| compound | space group | system | functional | defect formation energy [eV] |
|---|---|---|---|---|
| MnAu5Cu2 | Pbam | neutral Cu-on-Au antisite (site 3 of 3), 32-atom cell, from the pure elements | MACE-MPA-0 (machine-learned potential) | 0.2 |
| intermetallic Sr3Pd8Au | C2/m | neutral vacancy on the Sr sublattice (VSr) (16-fold site), relative to the pure elements, supercell of 36 atoms | SevenNet-l3i5 (machine-learned potential) | 2.7 |